DFT results

We ran r2SCAN + spin-orbit coupling on electron carriers in HgTe2Zn (No. 8) (remark: The undoped crystal's own electrons and holes change the coefficient by 10 μV/K or more up to 10¹⁸ per cm³ at 900 K, and the second set's often at heavier doping and lower temperature too. Those values hang on the gap, and on giving electrons and holes the same relaxation time. r2SCAN usually makes a gap too narrow. HSE06 gives these bands a gap of 0.72 eV) and found that its Seebeck coefficient at 900 K (doping 1e+18 per cm³) is -176 μV/K and its Seebeck coefficient at 900 K (doping 1e+19 per cm³) is -124 μV/K. We ran HSE06 + spin-orbit coupling on holes in Hf3Ir5B2 (P4/mbm) and found that its Seebeck coefficient at 900 K (doping 1e+18 per cm³) is -2 μV/K, its Seebeck coefficient at 900 K (doping 1e+19 per cm³) is -2 μV/K, its Seebeck coefficient at 900 K (doping 1e+20 per cm³) is -2 μV/K and its Seebeck coefficient at 900 K (doping 1e+21 per cm³) is -5 μV/K. When holes in the valence band of Cu2HgSSe3Si (No. 8) is calculated with r2SCAN + spin-orbit coupling (remark: The undoped crystal's own electrons and holes change the coefficient by 10 μV/K or more up to 10¹⁹ per cm³ at 600 K and up to 10²⁰ at 900 K, and the second set's often at heavier doping and lower temperature too. Those values, of which some even have their sign reversed, hang on the gap, and on giving electrons and holes the same relaxation time. r2SCAN usually makes a gap too narrow. HSE06 gives these bands a gap of 1.05 eV), the Seebeck coefficient at 900 K (doping 1e+18 per cm³) is -134 μV/K, the Seebeck coefficient at 900 K (doping 1e+19 per cm³) is 67 μV/K, the Seebeck coefficient at 900 K (doping 1e+20 per cm³) is 353 μV/K and the Seebeck coefficient at 900 K (doping 1e+21 per cm³) is 191 μV/K. When electron carriers in BiRbS2 (No. 166) is calculated with HSE06 + spin-orbit coupling, the Seebeck coefficient at 900 K (doping 1e+18 per cm³) is -543 μV/K, the Seebeck coefficient at 900 K (doping 1e+19 per cm³) is -347 μV/K and the Seebeck coefficient at 900 K (doping 1e+20 per cm³) is -165 μV/K.